DFT results

At the RPBE on rescaled r2SCAN geometries level, a free-standing 0.56 nm diameter [110] nanowire of OsSi (Pm-3m) (8 atoms per repeat, as Os4Si4, 300 K, current along the wire) (remark: not checked against measurements) shows a ballistic Landauer conductance of 2.63 G₀, a G_ballistic/A of 0.816 ×10¹⁵ S/m², a bulk-normalized ballistic conductance per area of 1.70, a fraction of bulk conductivity at the same constant scattering time of 0.728 and a G↑/(G↑ + G↓) in the ballistic limit (↑ = majority spin) of 41 %.

According to RPBE on rescaled r2SCAN geometries, an isolated [110] nanowire with a diameter of 0.8 nm, made of HfN (Fm-3m) (wire stoichiometry Hf7N7, 14 atoms in the 1D unit cell, temperature 300 K, axial current flow) (remark: not checked against measurements; another spin state competes) has a ballistic quantum conductance at ΔE_F = -0.2 eV of 2.09 G₀, a ballistic quantum conductance at ΔE_F = -0.1 eV of 2.07 G₀, a ballistic quantum conductance at ΔE_F = +0.1 eV of 3.39 G₀ and a ballistic quantum conductance at ΔE_F = +0.2 eV of 2.91 G₀.

At the PBEsol on rescaled r2SCAN geometries level, a free-standing 0.97 nm diameter [0001] nanowire of Pd2Al3 (P-3m1) (24 atoms per repeat, as Al14Pd10, 300 K, current along the wire) (remark: not checked against measurements) shows a ballistic quantum conductance at ΔE_F = -0.2 eV of 6.40 G₀, a ballistic quantum conductance at ΔE_F = -0.1 eV of 6.11 G₀, a ballistic quantum conductance at ΔE_F = +0.1 eV of 5.91 G₀ and a ballistic quantum conductance at ΔE_F = +0.2 eV of 6.01 G₀.

At the RPBE on rescaled r2SCAN geometries level, a free-standing 0.45 nm diameter [100] nanowire of TiSi2 (Cmcm) (4 atoms per repeat, as TiSi3, 300 K, current along the wire) (remark: not checked against measurements; partly reconstructed from the ideal cut; very sensitive to the Fermi level) shows a ballistic quantum conductance at ΔE_F = -0.2 eV of 1.40 G₀, a ballistic quantum conductance at ΔE_F = -0.1 eV of 0.870 G₀, a ballistic quantum conductance at ΔE_F = +0.1 eV of 2.50 G₀ and a ballistic quantum conductance at ΔE_F = +0.2 eV of 2.67 G₀.

According to PBEsol on rescaled r2SCAN geometries, an isolated [111] nanowire with a diameter of 0.81 nm, made of OsAl (Pm-3m) (wire stoichiometry Al10Os10, 20 atoms in the 1D unit cell, temperature 300 K, axial current flow) (remark: not checked against measurements; partly reconstructed from the ideal cut; functionals differ widely on its moments) has a ballistic quantum conductance at ΔE_F = -0.2 eV of 4.14 G₀, a ballistic quantum conductance at ΔE_F = -0.1 eV of 4.61 G₀, a ballistic quantum conductance at ΔE_F = +0.1 eV of 3.78 G₀ and a ballistic quantum conductance at ΔE_F = +0.2 eV of 3.79 G₀.

According to PBEsol + non-self-consistent spin-orbit coupling on rescaled r2SCAN geometries, an isolated [0001] nanowire with a diameter of 0.62 nm, made of Pt2Al3 (P-3m1) (wire stoichiometry Al6Pt4, 10 atoms in the 1D unit cell, temperature 300 K, axial current flow) (remark: not checked against measurements; gapped, so only thermal carriers conduct and the value is very unsure) has a ballistic Landauer conductance of 0.0832 G₀, a G_ballistic/A of 0.0211 ×10¹⁵ S/m², a bulk-normalized ballistic conductance per area of 0.0692 and a fraction of bulk conductivity at the same constant scattering time of 0.0269.

At the RPBE on rescaled r2SCAN geometries level, an isolated [110] nanowire with a diameter of 0.56 nm, made of PtAl2 (Fm-3m) (wire stoichiometry Al4Pt2, 6 atoms in the 1D unit cell, temperature 300 K, axial current flow) (remark: not checked against measurements; partly reconstructed from the ideal cut; very sensitive to the Fermi level) shows a ballistic quantum conductance at ΔE_F = -0.2 eV of 1.18 G₀, a ballistic quantum conductance at ΔE_F = -0.1 eV of 1.25 G₀, a ballistic quantum conductance at ΔE_F = +0.1 eV of 3.45 G₀ and a ballistic quantum conductance at ΔE_F = +0.2 eV of 2.27 G₀.

At the PBEsol on rescaled r2SCAN geometries level, an isolated [010] nanowire with a diameter of 1.35 nm, made of PtSi (Pnma) (wire stoichiometry Pt17Si17, 34 atoms in the 1D unit cell, temperature 300 K, axial current flow) (remark: not checked against measurements) shows a ballistic quantum conductance at ΔE_F = -0.2 eV of 8.43 G₀, a ballistic quantum conductance at ΔE_F = -0.1 eV of 9.59 G₀, a ballistic quantum conductance at ΔE_F = +0.1 eV of 7.64 G₀ and a ballistic quantum conductance at ΔE_F = +0.2 eV of 7.40 G₀.

According to r2SCAN on rescaled PBEsol geometries, a free-standing 0.87 nm diameter [110] nanowire of Co (Fm-3m) (14 atoms per repeat, 300 K, current along the wire) (remark: not checked against measurements; a lower magnetic state may have been missed) has a ballistic Landauer conductance of 10.7 G₀, a G_ballistic/A of 1.36 ×10¹⁵ S/m², a bulk-normalized ballistic conductance per area of 1.05, a fraction of bulk conductivity at the same constant scattering time of 1.01 and a G↑/(G↑ + G↓) in the ballistic limit (↑ = majority spin) of 47 %.